Computed values

According to r2SCAN, tetragonal Ca2 Pd1 Sn2 (No. 127) has an unscreened plasma frequency of 2.80 eV, a root-mean-square Fermi velocity of 5.53 ×10⁵ m/s, a product of electrical resistivity ρ and carrier mean free path λ of 37.1 ×10⁻¹⁶ Ω m², a smallest principal plasma frequency of 2.08 eV, a maximum plasma energy ħω_p of 3.10 eV and a ρ × λ (best axis) of 32.7 ×10⁻¹⁶ Ω m².
According to r2SCAN, Sr4AgIn12 (Im-3m) has an unscreened plasma frequency of 4.46 eV, a root-mean-square Fermi velocity of 6.29 ×10⁵ m/s and a product of electrical resistivity ρ and carrier mean free path λ of 17.0 ×10⁻¹⁶ Ω m².